| Formula | System | Theory | Remark | Result |
|---|---|---|---|---|
| lead-doped HfO2, monoclinic P21/c polymorph, 3.12% cation-site substitution, 1.56% of O sites vacant as compensation | stress-free, Hf31PbO63 SQS supercell, one configuration | HSE06 | not checked against measurements | calculated band-gap energy (counting any defect levels) 4.1 eV |
| AlN (wurtzite), Lu content 33.3% of cation sites | (0001)-oriented film at +2% biaxial strain, single Al32Lu16N48 special quasirandom structure | r2SCAN+rVV10 | the same calculation in HSE06 missed its lab check | calculated band-gap energy (counting any defect levels) 3.3 eV |
| monoclinic Hf0.5Zr0.5O2 (P21/c) with uncompensated O vacancies on 3.12% of O sites | stress-free, Hf16Zr16O62 SQS supercell, one configuration | HSE06 on r2SCAN+rVV10 geometries | not checked against measurements | calculated band-gap energy (counting any defect levels) 1.8 eV |
| anatase polymorph of TiO2 doped substitutionally with 1 Be (for Ti) and interstitially with 2 H per 16 formula units | stress-free P1 structure, lowest-energy arrangement identified | LDA | not checked against measurements | calculated band-gap energy 2.1 eV |
| rutile cell of 8 TiO2 formula units with 1 Ti replaced with Mg and 1 O atom removed | lowest-energy config. found, fully strained (101) epi film on SnO2, SG P1 | LDA | not checked against measurements; for one orientation of the dopants | calculated band-gap energy 2.2 eV |
| tetragonal (P42/nmc) ZrO2 co-doped with 6.25 at.% Al and 6.25 at.% Ta (cation basis) | in-plane lattice fixed to the polar phase's (001) plane at -2% biaxial strain, most stable orientation of this phase, one Zr28Al2Ta2O64 special quasirandom structure | r2SCAN+rVV10 | not checked against measurements; the tetragonal cell is distorted, and is tetragonal only on average | calculated band-gap energy (counting any defect levels) 4.2 eV |
| Al0.67Sc0.33N (wurtzite), La content 8.33% of cation sites | (0001)-oriented film at 0% biaxial strain, single Al28Sc16La4N48 special quasirandom structure | PBEsol | the same calculation in HSE06 missed its lab check | calculated band-gap energy (counting any defect levels) 2.5 eV |
| AgNbO3 (defect pyrochlore) | zero-stress equilibrium geometry, P1 symmetry | HSE06 on r2SCAN+rVV10 geometries | not checked against measurements; functionals give different forms of the defect-pyrochlore cell; the defect-pyrochlore cell's phonons weren't tested | calculated band-gap energy 2.6 eV |
| monoclinic (P21/c) HfO2 with Mg on 3.12% of the cation sites and compensating vacancies on 1.56% of the O sites | clamped to the polar phase's (001) plane at -3% biaxial strain, in its own lowest orientation, one quasi-random Hf31MgO63 cell | HSE06 on r2SCAN+rVV10 geometries | not checked against measurements | calculated band-gap energy (counting any defect levels) 5.6 eV |
| zincblende Al0.75Sc0.25N with 25% Ga cation substitution | stress-free, Al24Sc12Ga12N48 SQS supercell, one configuration | LDA | the same calculation in HSE06 missed its lab check | calculated band-gap energy (counting any defect levels) 3.0 eV |
| tetragonal (P42/nmc) HfO2 with Zr on 50% of the cation sites, with the dopants filling adjacent cation planes in turn, normal to the polar phase's b axis | stress-free, Hf16Zr16O64 cell | HSE06 | - | calculated band-gap energy (counting any defect levels) 6.0 eV |
| Al0.75Sc0.25N:Y (16.7 cat%), layered hexagonal structure with the layers fixed flat | film constrained in plane to the (0001) net of the wurtzite phase, equibiaxial strain 0%, alloy modeled by one Al28Sc12Y8N48 SQS | r2SCAN | the same calculation in HSE06 missed its lab check | calculated band-gap energy (counting any defect levels) 1.7 eV |
| layered hexagonal (held flat) Al0.75Sc0.25N with B on 8.33% of the cation sites | clamped to the wurtzite phase's (0001) plane at +3% biaxial strain, one quasi-random Al32Sc12B4N48 cell | LDA | the same calculation in HSE06 missed its lab check | calculated band-gap energy (counting any defect levels) 1.5 eV |
| wurtzite AlN alloyed with Mg and Hf at 16.7% and 16.7% of the cation sites, respectively | stress-free, Al32Mg8Hf8N48 SQS supercell, one configuration | r2SCAN+rVV10 | the same calculation in HSE06 missed its lab check | calculated band-gap energy (counting any defect levels) 2.7 eV |
| tellurium-doped Hf0.5Zr0.5O2, orthorhombic, space group Pbcn (No. 60), 6.25% cation-site doping | stress-free, Hf15Zr15Te2O64 SQS supercell, one configuration | PBEsol | not checked against measurements | calculated band-gap energy (counting any defect levels) 3.2 eV |
| Bi-doped polar orthorhombic ZrO2 (Pca2₁) with Bi on 18.8% of cation sites and charge-compensating vacancies on 4.69% of O sites | fully relaxed, one Zr26Bi6O61 SQS, lowest unconstrained polarization switching pathway found for 32 f.u. | HSE06 on r2SCAN+rVV10 geometries | a more distorted form of the stress-free polar phase is lower | calculated band-gap energy (at the transition state) 3.3 eV |